1. Mg3La2Pd2 (C2/m): r2SCAN meta-GGA density of states N(E) averaged over approximately EF ± 0.2 eV 0.601 states/eV per atom
2. CuCd2AlSe4 (I-4): TM theoretical VBM–CBM gap 0.70 eV
3. Sr2RuCuO6 (I4/m), (100) surface, 7.9 Å film: r2SCAN meta-GGA density of states N(E) averaged over approximately EF ± 0.2 eV 0.115 states/eV per atom, spin polarization near EF -39.28 %, largest single-site spin moment (m_max) 1.667 Bohr magnetons
4. Cd2HgS2Te (Imm2), neutral sulfur on the tellurium site, periodic cell with 30 atoms: HSE06 hybrid DFT theoretical largest spacing between adjacent energy levels near the Fermi level 0.982 eV, theoretical E_gap (HOMO-LUMO) 0.982 eV
5. YAgAl4Ge2 (R-3m): DFT (PBEsol) density of states N(E) averaged over approximately EF ± 0.2 eV 0.208 states/eV per atom
6. L10 CoNi (P4/mmm): r2SCAN meta-GGA magnetic moment 1.29 μB per atom; vs lab value: Co0.5Ni0.5 (alloy, fcc, Fm-3m): saturation moment per atom 1.173 μB (298 K)
7. Mg4RhNi (P4/mmm): r2SCAN meta-GGA lattice parameter a 3.136 angstrom, c-axis length 10.20 angstrom, D_calc 4.287 g/cm^3, mean nearest-neighbour distance 2.649 angstrom, minimum nearest-neighbour distance 2.645 angstrom
8. Ba3Si2As4 (C2/c), (001) surface, 9.7 Å film: PET-OMat-S (machine-learned potential) E_surf 0.30 J/m2
9. CsPrS2 (P63/mmc): HISS largest single-site spin moment (m_max) 2.032 Bohr magnetons
10. Ca3MgAg2(101) (P4/mmm), t_film = 10.4 Å: HSE06 hybrid DFT E_vac − EF 3.17 eV
11. Na4LiSbO5 (Cm): r2SCAN50 (remark: doubtful: it includes the strain energy of another functional's geometry) mixing energy relative to Li5SbO5 and Na5SbO5 in the C2/m structure 38.31 meV/atom
12. Rh4NiSi2(10-11) (R-3m), t_film = 10.3 Å: vdW-DF-C09 magnetic moment 0.13 μB per atom